First-principles data

r2SCAN meta-GGA run on HfO(ClO2)2 (C2/m) finished: formation energy per atom = -1.10 eV/atom
r2SCAN meta-GGA run on KNaMg2H3F3 (R32) finished: formation energy per atom = -1.91 eV/atom